We ran r²SCAN+rVV10 on C8H7BF3K [Pca21] and found that its pressure derivative of the band gap is -88.1 meV/GPa, its calculated V(dE_g/dV) is 0.92 eV, its calculated logarithmic volume derivative of the minimum direct bandgap is 0.93 eV and its bulk modulus −V(∂P/∂V) is 10.4 GPa.
When PtTiF6 [C2/m] is calculated with r²SCAN+rVV10, the pressure derivative of the band gap is -38.3 meV/GPa, the calculated V(dE_g/dV) is 1.21 eV, the calculated logarithmic volume derivative of the minimum direct bandgap is 0.70 eV and the bulk modulus −V(∂P/∂V) is 31.5 GPa.